Simulation summary

| compound | space group | theory | Debye temperature derived from elastic moduli [K] | experiment |
|---|---|---|---|---|
| LiSbSe2 | R-3m | PBE+D3 | 267.6 | - |
| fcc Co | - | DFT-r2SCAN | 520.5 | Debye temperature 410 K (cubic) |
| In4As3Sb | Amm2 | PET-MAD-S 1.6+D3(BJ) (machine-learned potential) | 212.4 | - |
| TaPb2LuO6 | R3, rhombohedral | DFT-PBEsol | 275.4 | - |